| Crystal | Space group | Case | Functional | Computed band gap [eV] | experiment |
|---|---|---|---|---|---|
| NaCl-type cadmium sulphide | - | - | SCAN+rVV10 | 0.63 | CdS (P63mc): band gap = 2.42 eV (bulk) |
| Ti3VCN3 | R3m | (11-20) surface, 7.4 Å film | HSEsol | 0.00 | - |